Simulation summary

r²SCAN+rVV10 gives S11 Sn3 W4 [P3̄] a volume of 22.1 Å³ per atom.